Simulation summary

HSE06 on r²SCAN geometries run on Ga₂O₃ (amorphous), Ga atom (bonded to 5 O; 2.94 Å from the defect) at interstitial H (charge -1; as a hydroxyl; nearest metals Ga at 2.4 Å, Ga at 2.6 Å, Ga at 2.8 Å, Ga at 2.8 Å and Ga at 2.9 Å) (remark: such values missed their lab check; a learned potential made the glass; metals trap two of the electrons) finished: ⁷¹Ga QCC (C_Q) = 20.2 MHz
r²SCAN + T-matrix and Boltzmann transport run on zinc-blende GeSi, rhodium substitutional on silicon, ordered model, neutral, 1 unpaired electron, 1e20 defects/cm³ (remark: this method missed its lab check; leaves out scattering by the defect's spin or reorientation; rough, as its electronic state depends on the k-points; the real, disordered material conducts heat much less well) finished: κ_lat at room temperature with boundary scattering (L = 20 nm) = 7.17 W/m-K, κ_lat at room temperature with boundary scattering (L = 100 nm) = 13.1 W/m-K, κ_lat at room temperature with boundary scattering (L = 1000 nm) = 18.6 W/m-K
transition-state theory with Eckart tunneling on PW6B95-D3(BJ)//ωB97X-D3(BJ) run on the gas-phase protolysis Ti(CH3O)2Br2 + CH3OH → Ti(CH3O)3Br + HBr (remark: the same calculation in ωB97M-V missed its lab check on rates) finished: log10 of the high-pressure-limit rate constant (cm³ molecule⁻¹ s⁻¹) at 100 °C = -16.4, log10 of the high-pressure-limit rate constant (cm³ molecule⁻¹ s⁻¹) at 200 °C = -16.1, log10 of the high-pressure-limit rate constant (cm³ molecule⁻¹ s⁻¹) at 300 °C = -15.9, log10 of the high-pressure-limit rate constant (cm³ molecule⁻¹ s⁻¹) at 400 °C = -15.7
ωB97M-V//ωB97X-D3(BJ) run on gaseous Mn(OH)(hfac), name: (hexafluoroacetylacetonato)(hydroxo)manganese (remark: not checked against measurements) finished: vertical ionization energy = 9.78 eV, IE_ad = 8.71 eV